{"compound": "Li4Mg3Cd", "space_group": "R-3m", "method": "r2SCAN meta-GGA", "density of states N(E) averaged over approximately EF ± 0.4 eV [states/eV per atom]": 0.358}
{"compound": "Ti4AlC2As", "space_group": "P-6m2", "system": "neutral Al vacancy, 32-atom cell, from the pure elements", "method": "optB88-vdW", "remark": "doubtful: it includes the strain energy of another functional's geometry", "formation energy [eV]": 2.77}